Simulation summary

At the r2SCAN+rVV10 on rev-vdW-DF2 geometries level, an ordered monolayer of the thiol C10H5F17S (R-SH → RS* + H*, R = 1H,1H,2H,2H-perfluorodecyl, H* on a surface anion) on bare rutile GeO2(110) (remark: this kind of calculation missed its lab check; sensitive to the slab's thickness) shows an energetically most favorable coverage on a per-molecule basis (out of 2.24, 2.8 and 3.74) of 2.24 molecules/nm².